Calculated properties

Q: What does rev-vdW-DF2 give for Pt(111) with adsorbed Si₂H₆ and no other surface species or termination layer (coverage 0.94 per nm², reacted: split into 2 × SiH (on Pt) and 4 × H (on Pt), 4 Si-H and 1 Si-Si bonds opened)?
A: The shortest bond from adsorbate Si to surface Pt is 2.27 Å.

Q: What does HSE06 on r2SCAN+rVV10 geometries give for tetragonal (P42/nmc) HfO2 with Ca on 3.12% of the cation sites and compensating vacancies on 1.56% of the O sites (stress-free, one quasi-random Hf31CaO63 cell) (remark: the same calculation in r2SCAN+rVV10 missed its lab check)?
A: The energy relative to the polar Pca21 phase is 54.1 meV per formula unit.